Calculated properties

* Cs2CoSiO4 (space group Cmc21), spins ferromagnetic: PBE+U largest single-site spin moment (m_max) 2.572 μB
* rhombohedral V2Te3 (space group R-3), constrained to the Cr2Te3 lattice: HSE06 largest single-site spin moment (m_max) 2.441 μB
* tetragonal EuRh2As2 (space group I4/mmm): PBE largest single-site spin moment (m_max) 6.548 μB
* Cd3CoNiO6 (space group R-3c): r2SCAN largest single-site spin moment (m_max) 1.040 μB